otherwise H-covered Ge(001) with a (2×1) reconstruction, reaction C(CH3)3* → H* + CH2C(CH3)2(g) (β-hydride elimination; the group's β H atom goes to the Ge atom that bore the alkyl) at the two atoms of one dimer (Ge-C(CH3)3 and Ge-H), surface cell area 2.56 nm² | r2SCAN+rVV10 (remark: not checked against measurements) | reaction energy ΔE_r to the isolated products: 1.38 eV
GaN(0001), with three F for every four top Ga atoms, ligand transfer F* + TiCl4 → Cl* + TiFCl3, which hands Cl to a top Ga atom (originally bonded to 3 N and 3 F), 1.40 nm² cell | r2SCAN+rVV10 (remark: not checked against measurements; the polar slab has an unscreened field) | net reaction energy including product desorption, relative to the separated reactants, for the lowest-energy surface form found: -0.67 eV
dissociation of adsorbed CCHCHCHCO into adsorbed CCHCHCHC and O on Pt(111) | optB88-vdW//rev-vdW-DF2 (remark: not checked against measurements) | reaction energy E_rxn, non-interacting separate adsorbates: 0.57 eV
formation of NiCl* and Cl* from NiCl2* on the Al/Ni-terminated NiAl(110) slab with Al preadsorbed at an areal density of 12.8 nm⁻², 0.94 nm² surface supercell | r2SCAN+rVV10//rev-vdW-DF2 (remark: this method puts whole depositions too far uphill; it may split as it lands; the surface itself rearranges) | reaction energy E_rxn, non-interacting separate adsorbates: 0.23 eV
clean Co(0001), reaction W(CO)5* → W(CO)4* + CO* (further dissociation; following W(CO)6 → W(CO)5* + CO*; the grafted W is bonded to three Co of the surface), surface cell area 0.84 nm² | rev-vdW-DF2//r2SCAN+rVV10 (remark: not checked against measurements; the initial surface has a lower form) | E_rxn: 0.05 eV | reaction energy to the product at the most stable site found: -0.21 eV
dissociation of SiFI* into SiF* and I* on the Si-terminated HfSi(210) surface (lattice parameters b < c < a) | r2SCAN+rVV10//rev-vdW-DF2 (remark: not checked against measurements) | reaction energy E_rxn, non-interacting separate adsorbates: 0.06 eV
borophosphosilicate glass with a 3:2:14 molar ratio of boron to phosphorus to silicon (model composition Si28B6P4O75), reaction Si-O + HCl → Si-Cl + H-O of one molecule with one Si-O bond, arithmetic mean across 3 typical bonds | r2SCAN+rVV10 (remark: this method missed its lab check on reaction energies; the glass is a bond-switching model; at some sites the attacked bond doesn't fully break) | reaction energy relative to the gas-phase molecule and the pristine glass (negative = exothermic): 1.09 eV
H-saturated 4H-SiC(000-1) with single-bilayer steps, reaction H(g) + H* → H2(g) (abstraction by a radical) at a surface Si atom at a step's edge, surface cell area 2.62 nm² | ωB97M-V//r2SCAN+rVV10 (remark: not checked against measurements) | reaction energy ΔE, separated reactants → adsorbed products (before desorption): -0.61 eV | product desorption energy: 0.07 eV
CCH2CHCCCHCHC* dissociation into CCH2CHCC* and CHCHC* on Ir(100) | r2SCAN+rVV10//rev-vdW-DF2 (remark: not checked against measurements) | reaction energy E_rxn, non-interacting separate adsorbates: 0.31 eV
surface reaction SiH3Cl* → SiH3* + Cl* on silicon-terminated NiSi2(111) precovered with 1.7 PF3/nm², 1.15 nm² surface supercell | optB88-vdW//rev-vdW-DF2 (remark: not checked against measurements; an adsorbed state may be short-lived) | reaction energy E_rxn, non-interacting separate adsorbates: -1.02 eV
dissociation of adsorbed SiH2I2 into SiH2I* and I* on Si-terminated MoSi2(112) (tetragonal phase) bearing 2.4 (CH3)3CN per nm², 1.65 nm² surface supercell | RPBE//rev-vdW-DF2 (remark: not checked against measurements) | reaction energy E_rxn, non-interacting separate adsorbates: 0.23 eV
2×1-reconstructed Si(001) with all other surface sites terminated by Cl, reaction F* + H* → HF(g) (recombinative desorption) at the two atoms of one dimer (Si-F and Si-H), 2.36 nm² surface cell | HSE06-D3(BJ)//r2SCAN+rVV10 with a ωB97M-V cluster correction (remark: not checked against measurements) | ΔE_rxn (to separated products): 3.23 eV | reaction energy to the adsorbed products, before desorption: 2.68 eV | gaseous product desorption energy: 0.55 eV
reaction H2* → 2 H* on CH3-precovered (8.8 nm⁻²), Al/Ir-terminated IrAl(110), 1.02 nm² surface supercell | rev-vdW-DF2 (remark: not checked against measurements) | reaction energy E_rxn, non-interacting separate adsorbates: -0.66 eV
the reaction CoCl2* → CoCl* + Cl* on Al/Co-terminated CoAl(110) precovered with 6.6 H per nm², 0.91 nm² cell | r2SCAN+rVV10//rev-vdW-DF2 (remark: this method puts whole depositions too far uphill; the energy of spin polarization is rev-vdW-DF2's; the slab's lower magnetic state isn't used; may be off by tenths of an eV, from the treatment of spin) | reaction energy E_rxn, non-interacting separate adsorbates: -0.62 eV
amorphous SiOCN containing 11 atomic percent hydrogen (modeled as Si40O40N18C10H14), reaction Si-N + HBr → Si-Br + H-N of one molecule with one Si-N bond, lowest identified by screening such bonds | r2SCAN on r2SCAN+rVV10 geometries (remark: the same calculation in r2SCAN+rVV10 missed its lab check on reaction energies; the glass is a bond-switching model) | reaction energy relative to the gas-phase molecule and the pristine glass (negative = exothermic): -0.64 eV
CHNH(ads) → CH(ads) + NH(ads) on mixed-terminated (Al/Ru) RuAl(110) | rev-vdW-DF2 (remark: not checked against measurements) | reaction energy E_rxn, non-interacting separate adsorbates: -0.55 eV